## the reaction cyclo[CCHCHCHCH]* → cyclo[CCCHCHCH]* + H* on Al/Ir-terminated IrAl(110)
optB88-vdW//rev-vdW-DF2 results
remark: the same calculation in rev-vdW-DF2 missed its lab check
activation energy from the adsorbed reactant: 0.50 eV

## hydroxylated monoclinic ZrO2(-111), with 4.5 bridging OH per nm², reaction O-H* + HfCp2Cl2 → O-Hf(C5H5)Cl2* + CpH (HfCp2Cl2 = dichlorobis(cyclopentadienyl)hafnium), 1.33 nm² cell
rev-vdW-DF2//r2SCAN+rVV10 results
remark: not checked against measurements; other bonds change too
ΔEr for non-interacting reactants going to non-interacting products: -1.52 eV

## a free-standing (100) film of 8 cation layers cut from tetragonal (P42/nmc) HfO2, indexed on a 3.6 × 3.6 × 5.2 Å cell, with 1 HF taken up on each face per 37 Å² cell
r2SCAN+rVV10 results
remark: not checked against measurements; it may have no barrier to the lower form; only metastable
surface stress f along the 5.16 Å cell axis (f > 0 for tension): -1.60 N/m
surface stress f⊥ (perpendicular to the 5.16 Å cell edge, positive for tension): 2.60 N/m
absolute in-plane shear surface stress parallel to the 5.16 Å cell edge: 0.01 N/m

## the gas-phase reaction Al(CH3)3 + HOSiH2OSiH2OH → Al(OSiH2OSiH2OH)(CH3)2 + CH4, second reactant: a molecular model of a pair of neighbouring silanols; surface modeled: silica
PBE0-D3(BJ)//ωB97X-D3(BJ) results
remark: not checked against measurements; a proton relay through the neighboring OH wasn't searched, and can be far lower
activation enthalpy at 298 K relative to the separated reactants on the singlet surface: -35.3 kJ mol⁻¹

## HCl on the Co/Si-terminated CoSi(100) surface at an initial Si adatom coverage of 16.2 nm⁻², supercell area of 1.17 nm²
rev-vdW-DF2 results
remark: this method missed its lab check on clean surfaces; the surface itself rearranges; the layer rearranges into a lower form than its reference; the layer is metastable; it binds differently on the clean surface
ΔΔE_ads vs. clean surface (positive = weaker binding): -0.23 eV

## aqueous oxidation of the Si-Si bond of Si(OSiH3)3-SiH3 (a cluster model of silicon under its native oxide) by peracetic acid, stepwise oxidative pathway, 1 M etchant, 3 added explicit waters
LC-ωPBE-D3(BJ)/SMD//B3LYP-D4 results
remark: this method missed its lab check; in ωB97M-V/SMD it lies below a neighboring minimum, so is no barrier from that side
ΔG at 25 °C from the separated reactants to the first transition state (Si–O bond formation with hydrogen transfer): 71.5 kJ mol⁻¹

## reaction Ru(tmm)* → Ru(CH2C(CH)CH2)* + H* on Ru(10-15), tmm: trimethylenemethane
rev-vdW-DF2 results
transition-state C–H bond length for the bond being broken: 1.57 Å
magnitude of the imaginary frequency at the transition state in the rigid-slab approximation: 831 cm⁻¹
net adsorbate charge at the transition state from Bader analysis: -0.54 e
zero-point vibrational energy correction to the forward reaction barrier: -0.16 eV

## a Ge dangling bond (backed by two Ge and one O) with added F near the interface of Al2O3 on Ge(001), 0.8 Å into the Ge from interface 1, the upper (001) face of Ge against Al2O3
r2SCAN results
remark: one site in one model; the site was built around H, so may be tight; a lower structure may be missing; the passivant also bonds to other atoms; not checked against measurements
dissociation energy for release of a free F atom, defect charge q = 0 in both initial and final states: 5.11 eV
dissociation energy to release a free F atom with the Fermi level at the VBM of Ge (positive if bound): 5.01 eV
binding energy relative to an isolated F atom with the Fermi level at Ge midgap (positive = bound): 4.88 eV
BE relative to gas-phase atomic F (EC − EF = 0 in Ge, positive = favorable binding): 4.75 eV

## amorphous Ga-Zn oxide (Ga:Zn = 1:2), O atom (bonded to 2 Ga and 2 Zn; 2.89 Å from the defect) at interstitial H (charge -1; as H on metal; nearest metals Ga at 1.6 Å, Zn at 1.8 Å, Zn at 2.8 Å, Ga at 2.9 Å and Ga at 2.9 Å)
r2SCAN results
remark: such values missed their lab check; a learned potential made the glass; usually not the lowest form at this charge
¹⁷O quadrupolar coupling constant C_Q: 3.31 MHz
electric-field-gradient (EFG) asymmetry η: 0.20

## amorphous In-Ga-Zn oxide (In:Ga:Zn = 1:3:6), O atom (bonded to 1 In and 2 Ga; 2.60 Å from the defect) at interstitial H (charge -1; as H on metal; nearest metals Zn at 1.6 Å, Zn at 1.7 Å, Ga at 2.3 Å, Zn at 2.8 Å and In at 3.1 Å)
r2SCAN results
remark: not checked against measurements; a learned potential made the glass; usually not the lowest form at this charge; without the cell's charged background, about 0.2 eV higher per unit of positive charge; with the core hole its sign may differ
O 1s binding energy shift in the initial-state approximation, relative to the O mean in the pristine film: 0.42 eV
O 1s binding energy shift without final-state effects, relative to the same atom in the absence of the defect: -0.13 eV

## the gas-phase reaction [Ge(NEtMe)2]2 → 2 Ge(NEtMe)2
a collision-limit estimate on ωB97M(2)//PBE0-D3(BJ) results
remark: not checked against measurements
log10 of the upper-bound first-order rate constant (s⁻¹) in the high-pressure limit at 200 °C: 11.6
log10 of the upper-bound first-order rate constant (s⁻¹) in the high-pressure limit at 300 °C: 13.0

## TiN (100), bare, reaction [C4H9S]* + MoCl5 → Cl* + [C4H9S]MoCl4* at a full inhibitor layer of butanethiol (bound by BuSH → C4H9S* + ½ H2; 5.6 per nm²), 10 Pa gas pressure, 1.78 nm² cell
transition-state theory on optB88-vdW//r2SCAN+rVV10 results
remark: not checked against measurements; from a constrained structure, not a true saddle; in the adsorbed product the ligand only bridges to the surface; other bonds change too; the adsorbed precursor is ionized, so this holds only at about one per cell; the product can fall back, so it assumes a further step that takes 1 s; the reference layer relaxed to a lower form; the top may be a constrained point on the way into the layer; with estimated vibrations
lg(r_net / s⁻¹) per site, competing pathways excluded, T = 250 °C: -20.5
lg(r_net / s⁻¹) per site, competing pathways excluded, T = 400 °C: -19.2
lg(r_net / s⁻¹) per site, competing pathways excluded, T = 550 °C: -18.4

## GaAl3P4 (P-43m), Bi on P's site, an ordered alloy, in the growth that favours it most, with chemical potentials relative to the elements of 0 eV for Bi and -1 eV for P
r2SCAN with HSE06 band edges results
remark: not checked against measurements
E_f(q = +2, EF = E_VBM): 0.93 eV
E_f(q = +1, EF = E_VBM): 0.88 eV
E_f(q = 0, EF = E_VBM): 1.19 eV
formation energy with the Fermi level at midgap: 1.19 eV

## α-quartz SiO2 (P3221), C on Si's site next to interstitial Li, charge +1, atom: Li with 4 O at 1.95 to 2.03 Å and 1 C at 2.50 Å, part of the defect
HSE06 ΔSCF on r2SCAN geometries results
remark: such values missed their lab check, which had only other elements
Li 1s core-level binding energy shift relative to interstitial Li in charge state +1: 0.07 eV

## aluminium nitride, substitutional S impurity at the N site, charge state +1
r2SCAN results
Al Bader charge averaged over 3 atoms located 2.2 Å from the center of the defect: 2.38 e
Al Bader charge (one atom, 2.3 Å from the defect center): 2.39 e
N Bader charge averaged over 3 atoms located 3.1 Å from the center of the defect: -2.39 e
Al Bader charge (one atom, 3.1 Å from the defect center): 2.40 e
N Bader charge averaged over 8 atoms located 3.2 Å from the center of the defect: -2.39 e
N Bader charge (one atom, 4.9 Å from the defect center): -2.41 e

## reaction TiCpCl2* + AlH(CH3)2Cl* → Ti(CH3)CpCl2* + AlH(CH3)Cl* on Al-terminated Al3Ti(110)
rev-vdW-DF2 results
remark: this method puts whole depositions too far uphill
reaction energy E_rxn, non-interacting separate adsorbates: 0.58 eV

## low-density a-InGaZnO4 (ρ = 5.24 g/cm³), Zn atom (bonded to 3 O; to 4 O without the defect; 3.74 Å from the defect) at an O vacancy holding one H (charge +1; as H on metal; the missing O was bonded to 2 In, 1 Ga and 1 Zn; nearest metals Ga at 1.8 Å, Zn at 2.0 Å, In at 2.5 Å, In at 3.1 Å and In at 3.7 Å)
LAK on r2SCAN geometries results
remark: such values missed their lab check; a learned potential made the glass
C_Q (e²qQ/h) of ⁶⁷Zn: 55.0 MHz

## bare Mo(110), surface Mo atom (bonded to 10 Mo, and to Cl of the adsorbate; 0.1 Å above the adsorbate-free surface's top heavy atom; one of 8 alike) beside the adsorbed product of the step TiCl2* → TiCl* + Cl* (earlier: TiCl4 dissociates at its bond to Cl, then the fragment gives Cl to the face), coverage 0.89 per nm²
r2SCAN on r2SCAN+rVV10 geometries results
remark: the product may have lower forms
initial-state Bader charge of Mo (no core hole): 0.14 e
net Bader charge of the core-ionized molybdenum atom, core-hole charge included: -0.29 e
difference between the highest and lowest initial-state Mo 3d5/2 shifts of like atoms: 0.06 eV

## gaseous AlHCl2⁺, doublet, cation of: dichlorohydridoaluminium
ωB97X-D3(BJ) results
Hirshfeld charge q(Al): 0.80 e
Hirshfeld charge q(H): 0.20 e
Hirshfeld charge on each Cl atom: 0.00 e
Hirshfeld spin population on the Al atom: 0.16
Hirshfeld spin population on the H atom: 0.69
Hirshfeld spin density on each chlorine atom: 0.08

## adatom-bearing Cu(111), reaction Cu* + H(Me2amd)(g) → Cu(Me2amd)(g) + 0.5 H2(g) (Me2amd = N,N'-dimethylacetamidinate) at the added Cu atom (originally bonded to 3 Cu), 1.37 nm² supercell
rev-vdW-DF2//r2SCAN+rVV10 results
remark: not checked against measurements
ΔE_rxn per atom removed (overall reaction): 2.13 eV

## neutral Ca atom interacting with a neutral Ge atom in vacuum, lowest state found, referenced to the free atoms
scalar-relativistic PBE0 results
remark: not checked against measurements
potential energy of interaction with the atoms 0.5 Å apart: 1178.3 eV
potential energy of interaction with the atoms 0.6 Å apart: 638.6 eV
potential energy of interaction with the atoms 0.7 Å apart: 379.6 eV
potential energy of interaction with the atoms 0.8 Å apart: 242.3 eV
potential energy of interaction with the atoms 0.9 Å apart: 160.5 eV
potential energy of interaction with the atoms 1 Å apart: 106.0 eV

## an extra Ir atom in hydrogenated amorphous silicon carbonitride (SiCN:H) with 39% H, charge 0, mean over cells' lowest sites
HSE06 on r2SCAN geometries results
remark: not checked against measurements; the glass is a bond-switching model
solution energy relative to a free Ir atom: -4.69 eV

## the aqueous equilibrium [VOF2(HF)(H2O)2]⁺ + HF ⇌ [VOF2(HF)2(H2O)]⁺ + H2O
r2SCAN-D4/SMD//B3LYP-D4 with no outer waters results
remark: not checked against measurements, and ωB97M-V/SMD's mean absolute error on binding constants is 8.1 log units
log10(Keq) at T = 25 °C: -10.5

## Mo vacancy in freestanding monolayer 2H-MoTe2
HSE06 results
remark: such values missed their lab check
(+/0) thermodynamic transition level above the valence band edge: 0.26 eV
(+/0) thermodynamic transition level below the conduction band edge: 1.31 eV
ε(+1/0) − E_vac: -4.95 eV
(0/−) thermodynamic transition level above the valence band edge: 0.78 eV
(0/−) thermodynamic transition level below the conduction band edge: 0.79 eV
ε(0/-1) − E_vac: -4.44 eV